compound, symmetry, case, method, remark, result
amorphous In-Ga-Zn oxide (In:Ga:Zn = 3:1:2), -, "In atom (bonded to 6 O; 3.82 Å from the defect) at an O vacancy (charge 0; the missing O was bonded to 1 In and 2 Zn; nearest metals Zn at 1.7 Å, Zn at 1.8 Å, In at 1.8 Å, In at 3.2 Å and Ga at 3.5 Å)", DFT (r2SCAN), "such values missed their lab check, which had only other elements; a learned potential made the glass", ¹¹⁵In quadrupole coupling C_Q (eQV_zz/h) -248 MHz; asymmetry parameter η of the electric field gradient tensor 0.42
amorphous InGaZnO4 (cooled at 3 K/ps), -, "O atom (bonded to 1 In, 1 Ga and 1 Zn; 3.17 Å from the defect) at an O vacancy with one H 2.9 Å away (charge -1; as H on metal; the missing O was bonded to 3 In; the metals nearest to the vacant site are In at 1.9 Å, In at 1.9 Å, In at 2.0 Å, Zn at 2.9 Å and Ga at 3.5 Å)", DFT (r2SCAN), "not checked against measurements; a learned potential made the glass; metals trap two of the electrons, and in HSE06 such forms are almost never as stable as charge +1; includes a lasting rearrangement of the glass; without the cell's charged background, about 0.2 eV higher per unit of positive charge; with the core hole its sign may differ", "initial-state O 1s core-level binding energy shift relative to the O average in the defect-free film -0.36 eV; ΔEB(O 1s, initial state) with respect to the same site in the defect-free cell -0.07 eV"
reaction AlH(EtCp)* → Al(EtCp)* + H* on Al-terminated NiAl(100), -, -, optB88-vdW//rev-vdW-DF2, "this method puts whole depositions too far uphill; an adsorbate's ring lies on the surface, and has nearly left its metal", reaction energy for separately adsorbed reactants and products 0.01 eV
Rh, Fm-3m, "Mn-Mn pair (Mn on Rh's site), 108-site supercell, 2.71 Å apart, on lattice sites 2.69 Å apart, sharing 4 host neighbours, antiparallel moments", DFT (r2SCAN), "this functional magnetizes the host in some of these cells, perhaps spuriously", μ(Mn) 3.72 μ_B
amorphous indium gallium zinc oxide with an atomic ratio of In:Ga:Zn = 1:4:1, -, "O atom (neighbours Ga at 1.99 Å (which has 4 O), Zn at 2.09 Å (4 O), In at 2.17 Å (5 O), Ga at 2.24 Å (6 O), In at 2.58 Å (5 O); 2.97 Å from the defect) at an O vacancy holding one H (charge 0; as H on metal; the missing O was bonded to 1 In, 1 Ga and 1 Zn; nearest metals In at 1.9 Å, Ga at 1.9 Å, Zn at 2.3 Å, Ga at 3.5 Å and Ga at 3.7 Å)", LAK on r²SCAN geometries, not checked against measurements; a learned potential made the glass; it may ionize in a larger cell; this form is never the stable one in HSE06, ¹⁷O isotropic hyperfine coupling constant -138 MHz; ¹⁷O hyperfine principal value (smallest in magnitude) -127 MHz; principal ¹⁷O hyperfine coupling constant of intermediate magnitude -128 MHz; ¹⁷O hyperfine principal value (largest in magnitude) -159 MHz
gaseous Mo(PMe3), -, name: (trimethylphosphine)molybdenum, CCSD(T)//ωB97X-D3(BJ), not checked against measurements; a ground state's spin is unsure, AEA to a weakly bound anionic complex of fragments 0.47 eV
transition state of the gas-phase ligand exchange W((CH3)3CN)2(N(CH3)2)2 + SiH2Cl2 → W((CH3)3CN)2(N(CH3)2)Cl + SiH2ClN(CH3)2, -, singlet pathway, ωB97X-D3(BJ), -, imag. freq. (abs. value) 119 cm⁻¹; d(W–Cl) of the additional bond between the reactants 3.15 Å; Mayer bond order (MBO) of the additional W–Cl bond linking the reactants 0.19; sum of Hirshfeld charges on the atoms of the first reactant 0.11 e
bare monoclinic-phase ZrO2 (-111) substrate, -, "C atom (in C9H21O3Ti; bonded to H, O and 2 C; one of 3 alike) of reacted Ti(OiPr)4 (split into C9H21O3Ti (on O and Zr) and C3H7O (on Zr)), surface coverage 0.56 nm⁻²", PBEsol ΔSCF on r²SCAN+rVV10 geometries, "its lab check passed, but had no case like this; other products may be lower", "C 1s core ionization energy (relative to the vacuum level of the surface with no adsorbate, calibrated using one experimental peak) 291.57 eV"
m-hafnium dioxide, -, "La incorporated on the Hf sublattice paired with Zr incorporated on the Hf sublattice, charge 0, spin 1/2, about C1 symmetry, nucleus: Hf with 7 O at 2.02 to 2.46 Å, 2.04 Å from the atom with the most spin", r²SCAN on HSE06 geometries, the isotropic part lacks core polarization, A_iso(¹⁷⁷Hf) -19.0 MHz; ¹⁷⁷Hf dipolar HFC A_dip (A∥ = A_iso + 2A_dip) -0.81 MHz
"hydroxylated α-Al2O3(0001), with 15.3 bridging OH per nm²", -, "band of the O-H stretch of weakly hydrogen-bonded OH bonded to two Al (the lower in wavenumber of 2 such; one mode per cell) at the reacting site before the step O-SiMe3* + TiCl4 → O-TiCl3* + SiMe3Cl (earlier: SiMe3(NMe2) binds at O-H and loses NMe2 as HNMe2), 1.4 nm² cell", r²SCAN+rVV10, not checked against measurements, infrared intensity per cell for polarization perpendicular to the surface 14 km/mol
Zr impurity in the Σ7 (0001) twist GB of hcp Ru, -, "Ru-site substitution at the site of greatest compression, GB area per solute 1.33 nm²", DFT (r2SCAN), this method missed its lab check, "ΔE_seg (bulk Ru substitutional reference, negative = exothermic segregation) 0.01 eV"
α-beryllium monoxide, -, "Na incorporated on the Be sublattice paired with a missing Be atom, in the lowest-energy configuration along its migration path", DFT (PBEsol), the pair may not be bound; not checked against measurements, "relaxation volume of the defect with charge -3, electron chemical potential at the VBM 19.1 Å3; relaxation volume for q = -3, EF at the CBM -4.0 Å3"
gas-phase dissociative electron attachment e⁻ + TiCl3(hfac) → TiCl3⁻ + hfac, -, hfac: hexafluoroacetylacetonato, r²SCAN-D4//ωB97X-D3(BJ), not checked against measurements, thermochemical threshold Eth(0 K) 2.19 eV
subsurface interstitial O under the Si-terminated TaSi2(10-12) surface, -, "the most weakly bound atom of an adsorbed layer of 9.8 O atoms/nm² (10 per cell), with the others left on the surface, most stable site up to 2.15 Å deep", rev-vdW-DF2, -, "Δr_max of the host atoms (due to all O in the cell) 1.34 Å; E_strain of the host lattice (whole cell, due to all O atoms) 6.18 eV"
hexagonal lanthanum(III) oxide, P-3m1, "Al incorporated on the La sublattice paired with Hf incorporated on the La sublattice, ground-state configuration in each charge state", DFT (r2SCAN), not checked against measurements, "P_min (q = -1, EF at VBM), lowest principal value of the elastic dipole tensor Pij (P > 0 for expansion) -14.5 eV; intermediate principal value of the elastic dipole tensor (positive = expansive) for charge state -1, Fermi level at the VBM -8.1 eV; largest eigenvalue of the defect force-dipole tensor at charge -1, with the Fermi level at the valence band edge (positive when the defect expands the lattice) -2.0 eV"
homogeneous gas reaction in which MoH2Cl3 and SiH4 swap ligands to yield MoH3Cl2 and SiH3Cl, -, -, PW6B95-D3(BJ)//ωB97X-D3(BJ), not checked against measurements, enthalpy change from reactants to products at 298 K 18.5 kJ/mol
Se vacancy with added 2 F near the interface of amorphous Al2O3 on monolayer WSe2, -, d = 1.6 Å from interface 1 into ML WSe2, HISS, one site in one model; includes a wider rearrangement of the stack; not checked against measurements, "binding energy of 2 F relative to free atoms (positive = bound), in charge state 0 before and after 9.04 eV; binding energy of 2 F relative to free atoms (positive = bound), in charge state -1 before and after 9.26 eV; binding energy (positive if bound) relative to 2 free F atoms (Fermi level at the VBM of monolayer WSe2) 9.04 eV; binding energy (positive if bound) relative to 2 free F atoms (Fermi level at mid-gap of monolayer WSe2) 9.04 eV"
[Hf(OH)6]²⁻ + C6H5NO2 ⇌ [Hf(C6H4NO2)(OH)5]²⁻ + H2O in water, -, "ligand, in any protonation state: picolinate", DLPNO-CCSD(T)/CBS//B3LYP-D4 plus ωB97M-V/SMD solvation with no outer waters, "not checked against measurements, and ωB97M-V/SMD's mean absolute error on binding constants is 9.3 log units", logarithm of the equilibrium constant (log_10 K) at 25 °C 6.8
antipolar orthorhombic (Pbca) HfO2 with Eu on 6.25% of the cation sites and compensating vacancies on 1.56% of the O sites, -, "stress-free, one quasi-random Hf30Eu2O63 cell", HSE06 on r²SCAN+rVV10 geometries, not checked against measurements, "energy difference from the polar Pca2_1 phase, E − E(Pca2_1) -10.0 meV per formula unit"
a single Sb adatom on bare InP(110), -, -, transition-state theory on PBEsol with r²SCAN+rVV10's prefactor, the same calculation in r2SCAN+rVV10 missed its lab check on barriers, per-path rate constant for hopping in the lowest-barrier direction at 25 °C 2.3e+08 s⁻¹; per-path rate constant for hopping in the lowest-barrier direction at 100 °C 1.4e+09 s⁻¹; per-path rate constant for hopping in the lowest-barrier direction at 250 °C 1.2e+10 s⁻¹; per-path rate constant for hopping in the lowest-barrier direction at 400 °C 3.7e+10 s⁻¹
aluminium, Fm-3m, "Cu_Al–F_Al pair (with F off-center), 108-site cell, d_pair = 3.36 Å, site-to-site distance 4.88 Å, 2 host neighbors in common, CN(F–Al) = 3", PBEsol on rescaled r²SCAN geometries, the same calculation in r2SCAN missed its lab check on indium's pairs in Cu and Ag; may include binding to the vacancy beside F; may not be converged with the k-mesh, binding energy Eb (positive values indicate an attractive interaction) 0.010 eV
amorphous indium gallium zinc oxide with an atomic ratio of In:Ga:Zn = 2:1:1, -, nearest metal to an H on metal at interstitial H (charge -1), DFT (r2SCAN), such values missed their lab check; a learned potential made the glass; some sites include a lasting rearrangement of the glass; most sites probably have a lower form, "mean abs(C_Q) of ⁷¹Ga for 8 sites with Ga as that atom 17.3 MHz; ⁷¹Ga nuclear quadrupole coupling constant C_Q (smallest absolute value, 8 sites with Ga in that position) 2.6 MHz"
the reaction Ni(CH2CHCH2)2* → Ni(CH2CHCH2)(CH2CHCH)* + H* on Ni/Si-terminated NiSi(111) precovered with 7.8 Ni per nm², -, 1.16 nm² cell, optB88-vdW//rev-vdW-DF2, "the same calculation in rev-vdW-DF2 missed its lab check on clean surfaces' barriers; the barrier may be far too high, as the path may not begin at the reactant's lowest pose; a lower path, on which other bonds change too, may exist; it binds differently on the clean surface", "ETS(covered) − ETS(clean), both relative to the gas phase -0.61 eV"
trinickel silicide, Pm-3m, "solute Mn atoms, rich limits from the elemental reference phases or the onset of spontaneous vacancy formation, neglecting secondary compound phases", optB86b-vdW on r²SCAN geometries, the same calculation in r2SCAN missed its lab check; this route is in doubt, "Q (V_Ni mechanism, equilibrium, Ni-rich, from the most stable site) 2.95 eV; activation energy for Ni-vacancy-mediated diffusion at equilibrium under Si-rich conditions, referenced to the most stable site 1.93 eV"